DFT results

compound; space group; case; theory; electronic DOS in a window of about ±0.4 eV centered on the Fermi energy [states/eV per atom]
Pd2AuIn; P4/mmm; Ni-on-Au substitution, on 1 of 8 sublattice sites; HSE06 hybrid DFT; 0.208